CaPdAu$_{4}$ in F$\bar{4}$3m
functional: DFT-r2SCAN
wavelength at the reflectance minimum: 490 nm
reflectivity at the dip wavelength: 51 %

Dy$_{4}$Rh$_{7}$Ge$_{6}$ in Im$\bar{3}$m
functional: DFT-r2SCAN
wavelength at the reflectance minimum: 450 nm
reflectivity at the dip wavelength: 44 %

Y$_{6}$SbP$_{2}$Te$_{3}$ in C2/m
functional: r2SCAN+rVV10
wavelength at the reflectance minimum: 740 nm
reflectivity at the dip wavelength: 22 %

Rb2MgGaSb2 in Ibam
functional: r2SCAN+rVV10
wavelength at the reflectance minimum: 470 nm
reflectivity at the dip wavelength: 31 %

Ac4IrBr5 in Immm
functional: r2SCAN+rVV10
wavelength at the reflectance minimum: 530 nm
reflectivity at the dip wavelength: 17 %

B2 SmRh
functional: DFT-r2SCAN
wavelength at the reflectance minimum: 450 nm
reflectivity at the dip wavelength: 40 %

SrMg$_{2}$Au$_{2}$In in P$\bar{3}$m1
functional: DFT-r2SCAN
wavelength at the reflectance minimum: 660 nm
reflectivity at the dip wavelength: 59 %

YMgSi$_{2}$ in Pnma
functional: DFT-r2SCAN
wavelength at the reflectance minimum: 500 nm
reflectivity at the dip wavelength: 47 %

PdZnIn in I4/mmm
functional: DFT-r2SCAN
wavelength at the reflectance minimum: 460 nm
reflectivity at the dip wavelength: 46 %

Ni$_{4}$Ge$_{3}$Te in Pmm2
functional: DFT-r2SCAN
wavelength at the reflectance minimum: 420 nm
reflectivity at the dip wavelength: 40 %

Hf$_{3}$Al$_{3}$C in Fd$\bar{3}$m
functional: DFT-r2SCAN
wavelength at the reflectance minimum: 630 nm
reflectivity at the dip wavelength: 45 %

Ba$_{3}$LaS$_{4}$ in Cmmm
functional: r2SCAN+rVV10
wavelength at the reflectance minimum: 690 nm
reflectivity at the dip wavelength: 4 %

LaCuAgSi$_{2}$ in I$\bar{4}$m2
functional: DFT-r2SCAN
wavelength at the reflectance minimum: 690 nm
reflectivity at the dip wavelength: 45 %

Sc$_{2}$Cu$_{2}$Bi in P4/mbm
functional: DFT-r2SCAN
wavelength at the reflectance minimum: 610 nm
reflectivity at the dip wavelength: 50 %

TiCuAgZn in F$\bar{4}$3m
functional: DFT-r2SCAN
wavelength at the reflectance minimum: 410 nm
reflectivity at the dip wavelength: 35 %

BaOsH$_{9}$ in P6$_{3}$/mmc
functional: DFT-r2SCAN
wavelength at the reflectance minimum: 410 nm
reflectivity at the dip wavelength: 5 %

VO2(B) in C2/m
functional: r2SCAN+U
wavelength at the reflectance minimum: 570 nm
reflectivity at the dip wavelength: 17 %

La$_{2}$SnSi$_{2}$ in Cmmm
functional: DFT-r2SCAN
wavelength at the reflectance minimum: 460 nm
reflectivity at the dip wavelength: 45 %

MnRu$_{2}$As in Fm$\bar{3}$m
functional: DFT-r2SCAN
wavelength at the reflectance minimum: 630 nm
reflectivity at the dip wavelength: 47 %

Y4C in P-3m1
functional: DFT-r2SCAN
wavelength at the reflectance minimum: 450 nm
reflectivity at the dip wavelength: 39 %

BaPtSnSi$_{2}$ in I4mm
functional: DFT-r2SCAN
wavelength at the reflectance minimum: 660 nm
reflectivity at the dip wavelength: 46 %

Mg$_{2}$RhAg in Fm$\bar{3}$m
functional: DFT-r2SCAN
wavelength at the reflectance minimum: 460 nm
reflectivity at the dip wavelength: 44 %

Mg$_{3}$Ni$_{4}$P$_{4}$ in Immm
functional: DFT-r2SCAN
wavelength at the reflectance minimum: 400 nm
reflectivity at the dip wavelength: 37 %

BiIn4SnSe8 in R3m
functional: r2SCAN+rVV10
wavelength at the reflectance minimum: 690 nm
reflectivity at the dip wavelength: 24 %